Simulation summary

formula	symmetry	method	result
NdScSi	#139	DFT-r2SCAN	average atomic basin volume of neodymium from Bader analysis 23.9 Å3; average atomic basin volume of scandium from Bader analysis 15.0 Å3; average atomic basin volume of silicon from Bader analysis 33.9 Å3
Rb2Ag2PaTe4	#12	r²SCAN+rVV10	number of 4p electrons per rubidium atom in filled states 6.0; mean energy of the filled rubidium 4p states measured from the valence band edge -11.89 eV; number of 4d electrons per silver atom in filled states 9.9; mean energy of the filled silver 4d states measured from the valence band edge -4.40 eV; number of 6d electrons per protactinium atom in filled states 2.5; number of 5f electrons per protactinium atom in filled states 1.9
Rb2Ni3NpS6	#69	DFT-r2SCAN	mean Bader charge on rubidium atoms 0.84 e; mean Bader charge on nickel atoms 0.51 e; mean Bader charge on neptunium atoms 1.96 e; mean Bader charge on sulfur atoms -0.86 e
K4ScPu3S8	R-3m	r²SCAN+rVV10	mean Bader charge on potassium atoms 0.80 e; mean Bader charge on scandium atoms 1.90 e; mean Bader charge on plutonium atoms 1.81 e; mean Bader charge on sulfur atoms -1.32 e
CoNi8Ir2	#12	DFT-r2SCAN	spontaneous magnetization 0.85 T; spin polarization P at the Fermi energy -61 %
NaLi6TaO6	#166	DFT-r2SCAN	calculated min. direct gap (incl. SOC) 4.57 eV
LiCaNb2O6F	#119	DFT-r2SCAN	electron density-of-states effective mass 1.5 m_0; effective conduction band density of states (300 K) 4.8e+19 per cm³; energy difference between the first and second conduction bands 0.03 eV; effective mass (holes) 1.4 m_0; m_h* (DOS) 2.6 m_0; valence band effective density of states N_v at 300 K 1.1e+20 per cm³
Y2Mg3Au2	C2/m	DFT-r2SCAN	mean Bader charge on yttrium atoms 1.58 e; mean Bader charge on magnesium atoms 1.16 e; mean Bader charge on gold atoms -3.22 e
Rb6Au2OBr2	#12	r²SCAN+rVV10	average atomic basin volume of rubidium from Bader analysis 29.3 Å3; average atomic basin volume of gold from Bader analysis 52.2 Å3; average atomic basin volume of oxygen from Bader analysis 22.5 Å3; average atomic basin volume of bromine from Bader analysis 46.0 Å3
Ti4Ta2C5	#12	DFT-r2SCAN	real part of the relative permittivity at 633 nm 3.3; absorptive part ε_2 of the complex permittivity for 633 nm light 19
GdFeO3-type TmVO3	-	r²SCAN+U	mean Bader charge on thulium atoms 2.20 e; mean Bader charge on vanadium atoms 1.93 e; mean Bader charge on oxygen atoms -1.37 e
SrAg2Al2	P4/nmm	DFT-r2SCAN	number of 4d electrons per silver atom in filled states 9.8; centre of gravity of the occupied Ag 4d states with respect to the Fermi energy -5.45 eV; number of 3p electrons per aluminum atom in filled states 2.6; centre of gravity of the occupied Al 3p states with respect to the Fermi energy -2.34 eV
Pt5CdP	#123	DFT-r2SCAN	density of states at the Fermi energy 0.39 per eV per atom
Rb2NaDyF6	#225	DFT-r2SCAN	electron density-of-states effective mass 0.51 m_0; effective conduction band density of states (300 K) 9.1e+18 per cm³; energy difference between the first and second conduction bands 1.76 eV; effective mass (holes) 6.5 m_0; m_h* (DOS) 21 m_0; valence band effective density of states N_v at 300 K 2.4e+21 per cm³
La2CuZn7	#115	DFT-r2SCAN	number of 5d electrons per lanthanum atom in filled states 2.9; centre of gravity of the occupied La 5d states with respect to the Fermi energy -1.92 eV; number of 4f electrons per lanthanum atom in filled states 0.2; centre of gravity of the occupied La 4f states with respect to the Fermi energy -1.45 eV; number of 3d electrons per copper atom in filled states 9.8; centre of gravity of the occupied Cu 3d states with respect to the Fermi energy -3.03 eV
La2Mn2Ge2N	#12	DFT-r2SCAN	C11 174 GPa; C12 32.7 GPa; C13 37.0 GPa; C22 167 GPa; C23 66.2 GPa; C33 132 GPa